Calculated properties

CoSi2(111) without adsorbates, its outer trilayer consisting of one Co plane between two Si planes, C atom (bonded to H, C and S, and to Si of the surface; one of 2 alike) of intact adsorbed thiophene, adsorption density 0.91 nm⁻²
functional: r2SCAN+rVV10
C-H bond distance: 1.09 angstrom
d(C–C): 1.48 angstrom
C-S bond distance: 1.84 angstrom
adsorbate–surface C–Si bond length: 1.97 angstrom
height above the topmost non-hydrogen atom of the adsorbate-free surface: 1.9 angstrom

bare m-HfO2(-111) surface, C atom (in C3H10NSi; bonded to 3 H and Si; one of 3 alike) of reacted SiMe3(NHSiMe3) (split into C3H9Si (on O) and C3H10NSi (on Hf)), adsorption density 0.76 nm⁻²
functional: r2SCAN+rVV10
remark: other products may be lower
C-H bond distance: 1.09 angstrom
C-Si bond distance: 1.87 angstrom
height above the topmost non-hydrogen atom of the adsorbate-free surface: 3.5 angstrom

clean (110) surface of molybdenum, C atom (bonded to H and 2 C, and to Mo of the surface; C-C 1.43 to 1.45 Å, C-surface Mo 2.58 Å) of intact adsorbed aniline, adsorption density 0.89 nm⁻²
functional: r2SCAN+rVV10
C-H bond distance: 1.09 angstrom
height above the topmost non-hydrogen atom of the adsorbate-free surface: 2.3 angstrom

gaseous acetaldehyde (MeCHO), C atom (bonded to 3 H and C), isolated gas-phase molecule
functional: r2SCAN+rVV10
C-H bond distance: 1.09 angstrom
d(C–C): 1.50 angstrom

SiO2 (amorphous, Si-CH3 coverage 4.1 nm⁻²), C atom (in a molecule with no bond to the surface; bonded to H and 2 C; one of 5 alike) of intact adsorbed SiPh(OMe)3, adsorption density 0.69 nm⁻²
functional: r2SCAN+rVV10
remark: one small patch, and a learned potential made the glass
C-H bond distance: 1.08 angstrom
d(C–C): 1.39 angstrom
height above the topmost non-hydrogen atom of the adsorbate-free surface: -1.6 angstrom

a-Al2O3 with F coverage of 7.2 nm⁻², C atom (bonded to H and 2 C) of intact adsorbed acetylacetone (enol), adsorption density 0.90 nm⁻²
functional: r2SCAN+rVV10
remark: one small patch, and a learned potential made the glass; the surface is metastable, as it has a lower form
C-H bond distance: 1.08 angstrom
smallest bond length d(C–C): 1.39 angstrom
longest C–C bond length: 1.40 angstrom
height above the topmost non-hydrogen atom of the adsorbate-free surface: 1.1 angstrom

O(2×2)/Ru(0001) surface with hcp-site O at 1/4 ML coverage, C atom (bonded to 2 H, C and Ru; one of 2 alike) of intact adsorbed tricarbonyl(2,3-dimethylbutadiene)ruthenium, adsorption density 0.99 nm⁻²
functional: r2SCAN+rVV10
remark: at best metastable, as a reacted form is lower
C-H bond distance: 1.08 angstrom
d(C–C): 1.43 angstrom
C-Ru bond distance: 2.20 angstrom
height above the topmost non-hydrogen atom of the adsorbate-free surface: 2.9 angstrom

clean (111) surface of rhodium, C atom (bonded to H, N and C, and to Rh of the surface; one of 2 alike) of intact adsorbed pyridine, adsorption density 1.01 nm⁻²
functional: r2SCAN+rVV10
C-H bond distance: 1.09 angstrom
C-N bond distance: 1.39 angstrom
d(C–C): 1.43 angstrom
adsorbate–surface C–Rh bond length: 2.18 angstrom
height above the topmost non-hydrogen atom of the adsorbate-free surface: 2.1 angstrom